WC run on Ni3Pd6Sn2Bi [#156] finished: D(E) averaged from about 0.4 eV below to about 0.4 eV above E_F = 0.731 states/eV per atom
DFT-r2SCAN run on Sc2BiSb [#187] finished: D(E) averaged from about 0.4 eV below to about 0.4 eV above E_F = 0.219 states/eV per atom, total energy minus that of the P3m1 configuration in which 25% of pairs are unlike = 0.119 meV/atom
rev-vdW-DF2+SOC run on Cu2CdSnSe4 [C2] finished: D(E) averaged from about 0.4 eV below to about 0.4 eV above E_F = 0.473 states/eV per atom
DFT-PBEsol run on In7AlSb8 [#25] (remark: doubtful) finished: D(E) averaged from about 0.4 eV below to about 0.4 eV above E_F = 0.449 states/eV per atom